First-principles data

At the HSE06 hybrid DFT level, Lu on Hf's site next to Nb on Hf's site in monoclinic HfO2 (space group P21/c) (charge +1, spin 1/2, about C1 symmetry, nucleus: Nb with 7 O at 1.89 to 2.25 Å, part of the defect, 3.7 Å from the atom with the most spin) (remark: not checked against measurements; the sign means little, as η is near 1) shows a ⁹³Nb quadrupolar coupling constant (C$_Q$) of -67.6 MHz and an asymmetry parameter η of 0.90.